{"formula": "TaMoVCrC2", "sg": "P4mm, no. 99", "case": "uniaxial strain ∥ [110]: -2%", "xc": "PET-OMat-S (machine-learned potential)", "volume [Å³/atom]": 11.4}
{"formula": "CdHg3O4", "sg": "Pm, no. 6", "xc": "HISS", "calculated band gap [eV]": 1.75}